DFT results

[B2GP-PLYP-D3(BJ)//ωB97X-D3(BJ)] the gas-phase dissociative electron attachment e⁻ + MoOF → MoF + O⁻ (remark: not checked against measurements): thermodynamic threshold (T = 0 K) = 5.29 eV
[r2SCAN with semicore states] non-crystalline In₂O₃, In atom (bonded to 5 O at 2.04 to 2.35 Å), defect-free, melt-quenched sample 1 (remark: such values missed their lab check, which had only other elements; a learned potential made the glass): ¹¹⁵In NMR quadrupolar coupling parameter C_Q = 333 MHz
[ωB97X-D3(BJ)] gaseous CF3CHO⁺, doublet, cation of: trifluoroacetaldehyde: Hirshfeld charge q(F) per atom = 0.04 e, Hirshfeld net atomic charge of the C with no bonded H neighbors = 0.34 e, Hirshfeld fragment charge q(CH) = 0.48 e, stockholder (Hirshfeld) charge on O = 0.07 e, integrated spin density on each F atom (Hirshfeld partitioning) = 0.07, spin population from Hirshfeld analysis on the carbon atom carrying no hydrogen = 0.19
[r2SCAN+rVV10] glassy Al₂SiO₅, reaction Al-O + H2O → Al-OH + H-O of one molecule with one Al-O bond, single reaction site picked for a low TS: breaking bond 1.92 Å, first shell of attacked Al 5 O, first shell of leaving O 3 Al, angles to the bond at leaving atom 124° and 127° (remark: a learned potential made the glass; rough, as the saddle's unstable mode wasn't resolved; a higher saddle may lie on the way): ZPE(TS) − ZPE(free gas) − ZPE(empty glass) = 0.02 eV
[LAK on r2SCAN geometries] amorphous In-Zn oxide (In:Zn = 2:1), O atom (bonded to 3 In at 2.12 to 2.23 Å), defect-free, quenched sample 1 (remark: such values missed their lab check; a learned potential made the glass): ¹⁷O quadrupolar coupling constant C_Q = 3.62 MHz
[DFT-r2SCAN] polar orthorhombic (Pca21) Hf0.5Zr0.5O2 with Sr on 6.25% of the cation sites and compensating vacancies on 3.12% of the O sites, (001) film at -2% biaxial strain, one quasi-random Hf15Zr15Sr2O62 cell, single domain, axis 1 the long one and 3 along the polarization as counted from fluorite (remark: not checked against measurements): elastic modulus C44 = 89 GPa, elastic modulus C55 = 83 GPa, elastic modulus C66 = 116 GPa
[harmonic transition-state theory on optB88-vdW//rev-vdW-DF2] surface reaction SiFCH₃_ads → CH₃_ads + SiF_ads on tetragonal MoSi₂(112), Si termination (remark: the same calculation in rev-vdW-DF2 missed its lab check on barriers): log10 kf(200 °C) in s⁻¹ = -0.7, log10 kf(300 °C) in s⁻¹ = 1.6, log10 kf(400 °C) in s⁻¹ = 3.2
[DD-PBE0 on HSE06 geometries] monoclinic ZrO₂ (P2₁/c, #14), hydrogen interstitial complexed with the hydrogen interstitial, charge -1, spin 1/2, about C1 symmetry, nucleus: H with 2 Zr at 1.92 to 2.07 Å and 2 O at 2.17 Å, part of the defect, 3.63 Å from the atom with the most spin (remark: this charge is never the stable one): isotropic hyperfine constant a of the ¹H nucleus = -1.07 MHz, electron–nuclear dipolar coupling A_dip of ¹H (A∥ = A_iso + 2A_dip) = 1.00 MHz, integrated spin magnetization in the atom's Voronoi volume = 0.002 electrons